DFT results

Q: What does PBE0-D4//rev-vdW-DF2 give for gaseous CuC14H25N2O in the saturated vapor over solid Cu2(C14H25N2O)2 (C14H25N2O has SMILES COC(=NC1CCCCC1)[N-]C1CCCCC1) (molecular crystal, space group P21/c, 2 formula units per primitive cell) (remark: the same calculation in rev-vdW-DF2 missed its lab check on differences between like compounds; melting and decomposition are ignored; this method overstates metal-organics' vapor pressures, on average over tenfold; a very soft mode may overstate the entropy and pressure)?
A: The mol. frac. at temp. where VP is 1 Torr is 5.2e-20.

Task: estimate the PBE0-D4//rev-vdW-DF2 result for gaseous Ti2(OiPr)4Cl4 in the saturated vapor over solid Ti2(OiPr)4Cl4 (molecular crystal, space group P21/c, 2 formula units per primitive cell) (remark: the same calculation in rev-vdW-DF2 missed its lab check on differences between like compounds; melting and decomposition are ignored; this method overstates metal-organics' vapor pressures, on average over tenfold; a very soft mode may overstate the entropy and pressure).
Answer: mol. frac. at temp. where VP is 1 Torr 2.2e-07

Task: estimate the r2SCAN-D4//rev-vdW-DF2 result for gaseous ZrC20H40O5 in the saturated vapor over solid Zr2(thd)2(OiPr)6 (molecular crystal, space group P-1, 1 formula unit per primitive cell, an ordered model of a disordered crystal) (remark: the same calculation in rev-vdW-DF2 missed its lab check on differences between like compounds; melting and decomposition are ignored; this method overstates metal-organics' vapor pressures, on average over tenfold; a very soft mode may overstate the entropy and pressure).
Answer: mol. frac. at temp. where VP is 1 Torr 0.28

Task: estimate the PBE0-D4//rev-vdW-DF2 result for gaseous AgC5F6HN2 in the saturated vapor over solid Ag3(C5HF6N2)3 (C5HF6N2 has SMILES FC(F)(F)c1cc(C(F)(F)F)[n-]n1) (molecular crystal, space group P-1, 2 formula units per primitive cell, an ordered model of a disordered crystal) (remark: the same calculation in rev-vdW-DF2 missed its lab check on differences between like compounds; melting and decomposition are ignored; this method overstates metal-organics' vapor pressures, on average over tenfold; a very soft mode may overstate the entropy and pressure).
Answer: mol. frac. at temp. where VP is 1 Torr 2.9e-16

Q: What does PBE0-D4//rev-vdW-DF2 give for gaseous CuC14F21H12O8P2 in the saturated vapor over solid Cu2(C6H6F9O3P)4(O2CCF3)2 (C6H6F9O3P has SMILES FC(F)(F)COP(OCC(F)(F)F)OCC(F)(F)F) (molecular crystal, space group P21/c, 2 formula units per primitive cell, an ordered model of a disordered crystal) (remark: the same calculation in rev-vdW-DF2 missed its lab check on differences between like compounds; melting and decomposition are ignored; this method overstates metal-organics' vapor pressures, on average over tenfold; a very soft mode may overstate the entropy and pressure)?
A: The mol. frac. at temp. where VP is 1 Torr is 0.21.

Task: estimate the r2SCAN+rVV10//rev-vdW-DF2 result for gaseous Ho(O2CtBu)3 in the saturated vapor over solid Ho(O2CtBu)3 (chain structure, space group P63/m, an ordered model of a disordered crystal) (remark: the same calculation in rev-vdW-DF2 missed its lab check on differences between like compounds; melting and decomposition are ignored; the volume may be wrong, to judge by measurements; a very soft mode may overstate the entropy and pressure).
Answer: mol. frac. at temp. where VP is 1 Torr 0.94

Task: estimate the PBE0-D4//rev-vdW-DF2 result for gaseous OsC8F6HN2O3 in the saturated vapor over solid Os2(C5HF6N2)2(CO)6 (C5HF6N2 has SMILES FC(F)(F)c1cc(C(F)(F)F)[n-]n1) (molecular crystal, space group P-421m, 2 formula units per primitive cell) (remark: the same calculation in rev-vdW-DF2 missed its lab check on differences between like compounds; melting and decomposition are ignored; this method overstates metal-organics' vapor pressures, on average over tenfold).
Answer: mol. frac. at temp. where VP is 1 Torr 1.8e-26

Task: estimate the PBE0-D4//rev-vdW-DF2 result for gaseous Os2(C5Me5)2H4 in the saturated vapor over solid Os2(C5Me5)2H4 (molecular crystal, space group P2/c, 2 formula units per primitive cell) (remark: the same calculation in rev-vdW-DF2 missed its lab check on differences between like compounds; melting and decomposition are ignored; this method overstates metal-organics' vapor pressures, on average over tenfold; a very soft mode may overstate the entropy and pressure).
Answer: mol. frac. at temp. where VP is 1 Torr 1

Task: estimate the r2SCAN-D4//rev-vdW-DF2 result for gaseous Ag2(thd)2(PEt3)2 in the saturated vapor over solid Ag2(thd)2(PEt3)2 (molecular crystal, space group P-1, 2 formula units per primitive cell) (remark: the same calculation in rev-vdW-DF2 missed its lab check on differences between like compounds; melting and decomposition are ignored; this method overstates metal-organics' vapor pressures, on average over tenfold; a very soft mode may overstate the entropy and pressure).
Answer: mol. frac. at temp. where VP is 1 Torr 0.0024

Task: estimate the r2SCAN+rVV10//rev-vdW-DF2 result for gaseous Hf2(acac)2(OiPr)6 in the saturated vapor over solid Hf2(acac)2(OiPr)6 (molecular crystal, space group P-1, 1 formula unit per primitive cell, hypothetical packing copied from the Zr analogue) (remark: the same calculation in rev-vdW-DF2 missed its lab check on differences between like compounds; melting and decomposition are ignored).
Answer: mol. frac. at temp. where VP is 1 Torr 1